| formula | symmetry | case | functional | effective mass of electrons [m_0] |
|---|---|---|---|---|
| Cd$_2$HgMg$_3$Se$_6$ | P3m1 | at 8 GPa | BLYP | 0.12 |